Calculations on In2Ga2AlP5 (Imm2) with hybrid DFT (HSE06) yield a calculated E_gap of 2.17 eV.

Calculations on the (100) surface of Cu₂Zn (C2/m) (t_film = 11.8 Å) with DFT (PBE) yield a mean distance to the closest neighbouring atom of 2.548 Å, a film thickness measured between the outermost atomic centers of 10.39 Å and a minimum atomic pair distance r_min of 2.493 Å.

With DFT (PBEsol), we obtain for the (001) surface of rock-salt yttrium monoantimonide (t_film = 15.3 Å) a surface energy of 0.64 J m-2.

Calculations on a neutral copper interstitial in A-type dicerium trioxide (cerium-rich, 30 atoms/cell) with SevenNet-0 (machine-learned potential) yield a formation enthalpy of 3.83 eV.

Calculations on the (11-20) surface of GaAlN2 (P3m1) (9.5 Å film) with HSE06@PBE yield an electron affinity (EA) of 3.22 eV.

With AM05, we obtain for the (010) surface of Hf₃C₂N (Immm) (t_film = 9.1 Å) a near-Fermi-level density of states (DOS, window half-width ≈ 0.2 eV) of 0.151 states/eV per atom.

Calculations on the neutral carbon vacancy in Ti₄CN (Cmmm) (cell size N_atoms = 24) with DFT-LDA yield a mean outward relaxation of the nearest neighbours around the defect of 0.002 Å and a maximum atomic displacement in the host lattice of 0.029 Å.

Calculations on the (110) surface of LiPd₂Sn (Fm-3m) (t_film = 4.5 Å) with RPBE yield a calculated E_gap of 0.00 eV.

Calculations on the neutral silver vacancy in AgInSe₂ (AISe) (P4/nmm) (32-atom cell, μ_i = μ_i(pure element)) with DFT (PBE) (remark: doubtful: it includes the strain energy of another functional's geometry) yield a formation enthalpy of 0.35 eV.

With DFT (PBEsol), we obtain for the (100) surface of WVO₄ (Cmmm) (t_film = 9.9 Å) (remark: not the ground state) a vacuum work function of 4.53 eV.

Calculations on the (010) surface of CrB-type YGe (t_film = 10.8 Å) with DFT (PBEsol) (remark: doubtful: it includes the strain energy of another functional's geometry) yield a surface energy of 1.06 J m-2.

With DFT (PBE), we obtain for a thin (100)-oriented layer of Ba₂PdO₃ (approximately 10 Å thick) a vacuum work function of 2.49 eV.

With DFT (PBEsol), we obtain for the (010) surface of TiNbO₄ (Pnc2) (t_film = 4.7 Å) a surface energy of 1.34 J m-2.

Calculations on a two-dimensional (2D) nanosheet of InTe (indium(II) telluride) (R3m) (2 layers thick) with PBE+D3 (remark: doubtful) yield a conduction-band effective mass of 0.12 m_e.

With hybrid DFT (HSE06), we obtain for the (11-20) surface of Sn₂SeTe (R-3m) (t_film = 8.6 Å) a calculated E_gap of 0.91 eV.

Calculations on Si₂GeSn (Cm) with DFT (PBEsol) yield a mean atomic volume of 23.8 Å3/atom.